1. calcium-doped ZrO2, monoclinic P21/c polymorph, 3.12% cation-site substitution, 1.56% of O sites vacant as compensation, unstressed, disorder represented by a single Zr31CaO63 quasirandom cell: HSE average clamped static dielectric constant 19.1, lowest principal low-frequency permittivity at constant strain, electronic plus ionic 16.3, intermediate principal value of the clamped static dielectric tensor 19.9, greatest principal value of the static relative permittivity tensor at zero strain change 21.2
2. Si-substituted Hf0.5Zr0.5O2 with the tetragonal P42/nmc structure and an Si cation fraction of 6.25%, εxx = εyy = -1% referred to the polar phase's (111) plane, this phase's own lowest-energy orientation, one SQS realization, Hf15Zr15Si2O64: r²SCAN (remark: the same calculation in r2SCAN+rVV10 missed its lab check; the tetragonal cell is distorted, and is tetragonal only on average) average clamped static dielectric constant 42.2, static κ normal to the film at fixed strain, fourfold axis about 55° off the film normal 49.3, lowest principal low-frequency permittivity at constant strain, electronic plus ionic 20.9, intermediate principal value of the clamped static dielectric tensor 36.3, greatest principal value of the static relative permittivity tensor at zero strain change 69.2
3. tetragonal polymorph of Hf0.5Zr0.5O2 (P42/nmc) with 12.5% of its cation sites taken by Sc and 12.5% by Ta, unstressed, disorder represented by a single Hf12Zr12Sc4Ta4O64 quasirandom cell: r2SCAN+rVV10 (remark: this method missed its lab check) average clamped static dielectric constant 53.6, lowest principal low-frequency permittivity at constant strain, electronic plus ionic 19.8, intermediate principal value of the clamped static dielectric tensor 53.9, greatest principal value of the static relative permittivity tensor at zero strain change 87.0
4. Ruddlesden-Popper Sr2TiO4 with 2 Hf for Ti in 4 formula units, lowest arrangement found, stress-free, space group P21/c, the ideal Ruddlesden-Popper cell's axes a ≤ b, single domain at 0 K and fixed strain: GGA-PBEsol (remark: the same calculation in r2SCAN+rVV10 missed its lab check) orientationally averaged static dielectric constant 31.5, εs along a 38.1, static dielectric constant along b 38.1, εc(0) 18.3
5. TiO2 in the rutile structure with Ge occupying 1 of the Ti sites in 8 formula units, (101) film coherently strained to MoO2, space group P1, axes of the ideal rutile cell, single domain at 0 K and constant strain: r2SCAN+rVV10 with PBEsol's Born charges and ε∞ (remark: this method missed its lab check; the cell is polar, so this may be a frozen ferroelectric's response; undoped rutile TiO2 comes out much too soft) orientationally averaged static dielectric constant 101, out-of-plane static dielectric constant 88.6, εs along a 89.4, static dielectric constant along b 94.0, εc(0) 120
6. TiO2 in the rutile structure with Sn occupying 7 of the Ti sites in 8 formula units, one quasi-random cell, stress-free, space group Immm, the ideal rutile cell's axes a ≤ b, single domain at 0 K and fixed strain: LDA (remark: the same calculation in r2SCAN+rVV10 missed its lab check; undoped rutile TiO2 comes out much too soft) orientationally averaged static dielectric constant 16.3, εs along a 17.5, static dielectric constant along b 17.5, εc(0) 13.8
7. rutile TiO2 with 5 Zr for Ti in 8 formula units, one quasi-random cell, stress-free, space group Imm2, the ideal rutile cell's axes a ≤ b, single domain at 0 K and fixed strain: LDA (remark: the same calculation in r2SCAN+rVV10 missed its lab check; the cell is polar, so this may be a frozen ferroelectric's response; undoped rutile TiO2 comes out much too soft) orientationally averaged static dielectric constant 48.6, εs along a 46.5, static dielectric constant along b 46.5, εc(0) 52.7
8. monoclinic (P21/c) Hf0.5Zr0.5O2 with B on 6.25% of the cation sites and compensating vacancies on 1.56% of the O sites, stress-free, one quasi-random Hf15Zr15B2O63 cell: LDA average clamped static dielectric constant 17.5, lowest principal low-frequency permittivity at constant strain, electronic plus ionic 15.0, intermediate principal value of the clamped static dielectric tensor 18.1, greatest principal value of the static relative permittivity tensor at zero strain change 19.3
9. Sc-doped tetragonal (P42/nmc) Hf0.5Zr0.5O2 with Sc on 12.5% of cation sites and compensating vacancies on 3.12% of O sites, εxx = εyy = 0% referred to the polar phase's (001) plane, this phase's own lowest-energy orientation, one SQS realization, Hf14Zr14Sc4O62: GGA-PBEsol (remark: the same calculation in r2SCAN+rVV10 missed its lab check; the tetragonal cell is distorted, and is tetragonal only on average) average clamped static dielectric constant 39.6, strain-clamped static relative permittivity normal to the film, fourfold axis perpendicular to the film normal 45.2, lowest principal low-frequency permittivity at constant strain, electronic plus ionic 21.0, intermediate principal value of the clamped static dielectric tensor 36.4, greatest principal value of the static relative permittivity tensor at zero strain change 61.4
10. Al-doped rutile TiO2 with 2 Al replacing Ti and 1 O vacancy per 8 formula units, lowest-energy configuration found, (110) film under -1% biaxial strain, space group Cm, ideal rutile axes with a ≤ b, single domain at 0 K and constant strain: GGA-PBEsol (remark: the same calculation in r2SCAN+rVV10 missed its lab check; the cell is polar, so this may be a frozen ferroelectric's response; undoped rutile TiO2 comes out much too soft) orientationally averaged static dielectric constant 33.6, out-of-plane static dielectric constant 25.7, εs along a 24.9, static dielectric constant along b 24.9, εc(0) 51.0
11. (Ta + N)-doped rutile TiO2 (8-f.u. cell, 1 Ti replaced with Ta, 1 O replaced with N), energetically preferred among the configurations studied, no residual stress, space group No. 8 (Cm), a ≤ b (ideal rutile host axes), monodomain at 0 K with strain held fixed: r2SCAN+rVV10 with PBEsol's Born charges and ε∞ (remark: this method missed its lab check; the cell is polar, so this may be a frozen ferroelectric's response; undoped rutile TiO2 comes out much too soft) orientationally averaged static dielectric constant 149, εs along a 137, static dielectric constant along b 137, εc(0) 173
12. rutile modification of TiO2, (100) film clamped to the lattice of IrO2, space group Pnn2, the ideal rutile cell's axes, single domain at 0 K and fixed strain: GGA-PBEsol (remark: the same calculation in r2SCAN+rVV10 missed its lab check; the cell is polar, so this may be a frozen ferroelectric's response; undoped rutile TiO2 comes out much too soft) orientationally averaged static dielectric constant 60.7, out-of-plane static dielectric constant 73.9, εs along a 73.9, static dielectric constant along b 68.7, εc(0) 39.4
13. calcium-doped HfO2, monoclinic P21/c polymorph, 3.12% cation-site substitution, 1.56% of O sites vacant as compensation, εxx = εyy = +3% referred to the polar phase's (001) plane, this phase's own lowest-energy orientation, one SQS realization, Hf31CaO63: GGA-PBEsol (remark: not checked against measurements) average clamped static dielectric constant 18.5, εzz(0) at fixed strain, z along the film normal, long and twofold axes perpendicular to z 20.2, average high-frequency dielectric constant ε∞ 4.87, lowest principal low-frequency permittivity at constant strain, electronic plus ionic 15.9, intermediate principal value of the clamped static dielectric tensor 19.3, greatest principal value of the static relative permittivity tensor at zero strain change 20.3
14. Ce-doped monoclinic Hf0.5Zr0.5O2 (P21/c) with 6.25% of cation sites substituted, εxx = εyy = +2% referred to the polar phase's (001) plane, this phase's own lowest-energy orientation, one SQS realization, Hf15Zr15Ce2O64: LDA (remark: not checked against measurements) average clamped static dielectric constant 19.1, εzz(0) at fixed strain, z along the film normal, long and twofold axes perpendicular to z 21.8, average high-frequency dielectric constant ε∞ 5.26, lowest principal low-frequency permittivity at constant strain, electronic plus ionic 16.3, intermediate principal value of the clamped static dielectric tensor 19.4, greatest principal value of the static relative permittivity tensor at zero strain change 21.8
15. rutile modification of TiO2, (111)-oriented film with 50% of the coherent strain on RhO2, C2/m symmetry, axes of the ideal rutile cell, a ≤ b, monodomain at 0 K and fixed strain: LDA (remark: the same calculation in r2SCAN+rVV10 missed its lab check; its symmetry isn't settled; undoped rutile TiO2 comes out much too soft) orientationally averaged static dielectric constant 268, out-of-plane static dielectric constant 325, εs along a 220, static dielectric constant along b 220, εc(0) 365
16. Ti-substituted Hf0.5Zr0.5O2 with the tetragonal P42/nmc structure and an Ti cation fraction of 6.25%, εxx = εyy = 0% referred to the polar phase's (001) plane, this phase's own lowest-energy orientation, one SQS realization, Hf15Zr15Ti2O64: r2SCAN+rVV10 (remark: this method missed its lab check; the tetragonal cell is distorted, and is tetragonal only on average) average clamped static dielectric constant 53.1, strain-clamped static relative permittivity normal to the film, fourfold axis perpendicular to the film normal 79.0, lowest principal low-frequency permittivity at constant strain, electronic plus ionic 18.1, intermediate principal value of the clamped static dielectric tensor 59.6, greatest principal value of the static relative permittivity tensor at zero strain change 81.5
17. perovskite SrTiO3 with 1 La for Sr and 1 Al for Ti in 4 formula units, lowest arrangement found, (110) film at 0% biaxial strain, space group P1, pseudocubic axes a ≤ b, single domain at 0 K and fixed strain: LDA (remark: the same calculation in r2SCAN+rVV10 missed its lab check; for one orientation of the dopants; the cell is polar, so this may be a frozen ferroelectric's response; omits the quantum motion that keeps real SrTiO3 non-polar) orientationally averaged static dielectric constant 86.2, out-of-plane static dielectric constant 98.5, εs along a 79.7, static dielectric constant along b 130, εc(0) 48.9
18. 8-formula-unit SrHfO3 perovskite supercell with 4 Ca substituted for Sr, one quasi-random cell, stress-free, space group Pm, pseudocubic axes a ≤ b ≤ c, single domain at 0 K and fixed strain: r2SCAN+rVV10 with PBEsol's Born charges and ε∞ (remark: this method missed its lab check; the perovskite cell's tilts and polarity may come from its cation order) orientationally averaged static dielectric constant 27.7, εs along a 32.2, static dielectric constant along b 27.1, εc(0) 23.9
19. oxygen-deficient monoclinic HfO2 (P21/c) with Al at a cation fraction of 12.5%, compensating vacancies at 3.12% of the oxygen positions and plane-by-plane dopant filling of contiguous cation planes normal to the polar cell's b axis, Hf28Al4O62 periodic cell, no epitaxial constraint, relaxed lattice: HSE average clamped static dielectric constant 16.1, lowest principal low-frequency permittivity at constant strain, electronic plus ionic 14.1, intermediate principal value of the clamped static dielectric tensor 16.4, greatest principal value of the static relative permittivity tensor at zero strain change 17.8
20. tetragonal polymorph of ZrO2 (P42/nmc) with 3.12% of its cation sites taken by Zn and 3.12% by W, unstressed, disorder represented by a single Zr30ZnWO64 quasirandom cell: LDA (remark: the same calculation in r2SCAN+rVV10 missed its lab check) average clamped static dielectric constant 43.2, lowest principal low-frequency permittivity at constant strain, electronic plus ionic 22.0, intermediate principal value of the clamped static dielectric tensor 53.0, greatest principal value of the static relative permittivity tensor at zero strain change 54.6
21. (Ga, Ta) co-doped SrTiO3 perovskite (1 Ga and 1 Ta on Ti sites per 4 f.u.), most favorable arrangement found, cell and ions relaxed, space group P4, pseudo-cubic axes with a ≤ b ≤ c, monodomain fixed-strain response at 0 K: GGA-PBEsol (remark: the same calculation in r2SCAN+rVV10 missed its lab check; functionals disagree on whether it's polar; the cell is polar, so this may be a frozen ferroelectric's response; omits the quantum motion that keeps real SrTiO3 non-polar) orientationally averaged static dielectric constant 87.4, εs along a 92.0, static dielectric constant along b 92.0, εc(0) 78.2
22. Pca2₁ ZrO2 with 18.8% Y on cation sites, compensated by vacancies on 4.69% of O sites, unstressed, disorder represented by a single Zr26Y6O61 quasirandom cell: HSE (remark: the polar phase is strongly distorted; a more distorted form of the stress-free polar phase is lower) average clamped static dielectric constant 27.4, average high-frequency dielectric constant ε∞ 4.45, low-frequency dielectric constant along [100], the long axis, at constant strain 22.5, static relative permittivity εr along the b axis at constant strain 26.1, static relative permittivity εr along the polar c-axis at constant strain 33.5
23. polar orthorhombic (Pca21) HfO2, (101) film at +2% biaxial strain: GGA-PBEsol (remark: not checked against measurements) average clamped static dielectric constant 24.7, εzz^S (static, z along the film normal) 21.6, average high-frequency dielectric constant ε∞ 5.13, low-frequency dielectric constant along [100], the long axis, at constant strain 20.9, static relative permittivity εr along the b axis at constant strain 28.6, static relative permittivity εr along the polar c-axis at constant strain 24.5
24. Fe-doped tetragonal (P42/nmc) HfO2 with Fe on 12.5% of cation sites and compensating vacancies on 3.12% of O sites, unstressed, disorder represented by a single Hf28Fe4O62 quasirandom cell: LDA (remark: the same calculation in r2SCAN+rVV10 missed its lab check; the tetragonal cell is distorted, and is tetragonal only on average; the gap is narrow, which makes responses unsure) average clamped static dielectric constant 26.3, lowest principal low-frequency permittivity at constant strain, electronic plus ionic 22.9, intermediate principal value of the clamped static dielectric tensor 26.2, greatest principal value of the static relative permittivity tensor at zero strain change 29.7
25. calcium-doped HfO2, monoclinic P21/c polymorph, 9.38% cation-site substitution, 4.69% of O sites vacant as compensation, unstressed, disorder represented by a single Hf29Ca3O61 quasirandom cell: LDA average clamped static dielectric constant 16.6, lowest principal low-frequency permittivity at constant strain, electronic plus ionic 14.6, intermediate principal value of the clamped static dielectric tensor 17.0, greatest principal value of the static relative permittivity tensor at zero strain change 18.1
26. periodic (110) heterostructure of alternating B1-phase MgO and BeO layers, 7 and 1 cation planes in turn, stress-free, space group Pm, pseudocubic axes a ≤ b, single domain at 0 K and fixed strain: r2SCAN+rVV10 with PBEsol's Born charges and ε∞ (remark: not checked against measurements; r2SCAN+rVV10 misses the rise in permittivity seen in real (Be,Mg)O films) orientationally averaged static dielectric constant 9.32, total (electronic + ionic) out-of-plane dielectric constant 8.90, εs along a 9.12, static dielectric constant along b 9.12, εc(0) 9.73
27. tetragonal polymorph of Hf0.5Zr0.5O2 (P42/nmc) with 12.5% of its cation sites taken by In and 12.5% by Nb, unstressed, disorder represented by a single Hf12Zr12In4Nb4O64 quasirandom cell: GGA-PBEsol (remark: the same calculation in r2SCAN+rVV10 missed its lab check; the tetragonal cell is distorted, and is tetragonal only on average; the cell is held, and may deform if free; linear only in small fields; functionals disagree widely) average clamped static dielectric constant 75.1, lowest principal low-frequency permittivity at constant strain, electronic plus ionic 19.7, intermediate principal value of the clamped static dielectric tensor 78.7, greatest principal value of the static relative permittivity tensor at zero strain change 126.9
28. Nd-doped tetragonal (P42/nmc) Hf0.5Zr0.5O2 with Nd on 18.8% of cation sites and compensating vacancies on 4.69% of O sites, unstressed, disorder represented by a single Hf13Zr13Nd6O61 quasirandom cell: HSE (remark: the same calculation in r2SCAN+rVV10 missed its lab check; the tetragonal cell is distorted, and is tetragonal only on average; the cell is held, and may deform if free; nearer to cubic than to tetragonal) average clamped static dielectric constant 29.7, lowest principal low-frequency permittivity at constant strain, electronic plus ionic 26.3, intermediate principal value of the clamped static dielectric tensor 30.5, greatest principal value of the static relative permittivity tensor at zero strain change 32.2
29. rutile TiO2 with 2 Sc for Ti and 1 W for Ti in 8 formula units, lowest arrangement found, stress-free, space group Imm2, the ideal rutile cell's axes a ≤ b, single domain at 0 K and fixed strain: r2SCAN+rVV10 with PBEsol's Born charges and ε∞ (remark: this method missed its lab check; the cell is polar, so this may be a frozen ferroelectric's response; undoped rutile TiO2 comes out much too soft) orientationally averaged static dielectric constant 80.1, εs along a 63.7, static dielectric constant along b 63.7, εc(0) 113
30. (Al + F)-doped rutile TiO2 (8-f.u. cell, 1 Ti replaced with Al, 1 O replaced with F), pseudomorphic (101) film on MoO2, lowest-energy arrangement identified, space group P1, parent rutile axes, single-domain constant-strain response at 0 K: GGA-PBEsol (remark: the same calculation in r2SCAN+rVV10 missed its lab check; functionals disagree on how polar it is; for one orientation of the dopants; the cell is polar, so this may be a frozen ferroelectric's response; undoped rutile TiO2 comes out much too soft) orientationally averaged static dielectric constant 115, out-of-plane static dielectric constant 94.4, εs along a 69.7, static dielectric constant along b 123, εc(0) 153
31. monoclinic (P21/c) Hf0.5Zr0.5O2 with Ge on 6.25% of the cation sites, clamped to the polar phase's (001) plane at +1% biaxial strain, in its own lowest orientation, one quasi-random Hf15Zr15Ge2O64 cell: r2SCAN+rVV10 (remark: not checked against measurements) average clamped static dielectric constant 18.5, εzz(0) at fixed strain, z along the film normal, long and twofold axes perpendicular to z 21.4, average high-frequency dielectric constant ε∞ 4.69, lowest principal low-frequency permittivity at constant strain, electronic plus ionic 15.5, intermediate principal value of the clamped static dielectric tensor 18.5, greatest principal value of the static relative permittivity tensor at zero strain change 21.4
32. perovskite phase of BaTiO3, (110) film, 0% epitaxial strain, R3m phase, pseudocubic a ≤ b, monodomain, at constant strain and T = 0 K: r2SCAN+rVV10 with PBEsol's Born charges and ε∞ (remark: this method missed its lab check; the cell is polar, so this may be a frozen ferroelectric's response) orientationally averaged static dielectric constant 48.0, out-of-plane static dielectric constant 37.8, εs along a 47.6, static dielectric constant along b 47.6, εc(0) 48.8